First-principles data

DFT-HSE06 gives the CsTi2Cl7(10-1) surface [P21/m] (Cl termination above 2 Cl, from the bulk band edges) an electron affinity (EA) of 3.90 eV. DFT-HSE06 gives a potassium-on-barium substitution in Ba3TiS5 [I4/mcm] (site 8h at 0.16 0.66 0) a transition level ε(−/+) measured from the VBM of 0.35 eV and a transition level ε(−/+) measured down from the CBM of 1.86 eV. DFT-HSE06 predicts that the CuC5N2H5I(011) surface [P-1] (H termination above H and H, from the bulk band edges) has a VBM depth below vacuum of 5.11 eV. DFT-HSE06 gives O vacancy in BiVO4 [Pbcn] (site 8d at 0.15 0.31 0.04) (remark: further charges may be stable) a transition level ε(+/2+) measured from the VBM of 2.65 eV and a transition level ε(+/2+) measured down from the CBM of 1.08 eV. r2SCAN with HSE06 band edges predicts that a zinc-on-scandium substitution in Sc2(CN2)3 [R-3c] (in equilibrium with the phases into which the crystal would decompose) (remark: further charges may be stable) has a defect formation energy E^f for a mid-gap Fermi level of 1.22 eV. DFT-HSE06 predicts that the MgCdZn2Se4(110) surface [I-42m] (Zn2Se2 termination above MgCdSe2, from the bulk band edges) has a VBM depth below vacuum of 6.59 eV. r2SCAN+rVV10 with HSE06 band edges gives a sulfur-on-phosphorus substitution in Ba2In5P5 [Pnma] (site 4c at 0.38 0.25 0.51, in the growth that favours it most) an E_f(q = +1, E_F = E_VBM) of 0.66 eV, an E_f(q = 0, E_F = E_VBM) of 1.50 eV and an E_f(q = -1, E_F = E_VBM) of 2.52 eV. DFT-HSE06 predicts that the complex formed by a magnesium-on-titanium substitution and an aluminum-on-titanium substitution in anatase TiO2 [I41/amd] (remark: shallow levels aren't counted) has a q_min (most negative stable charge) of -3 e.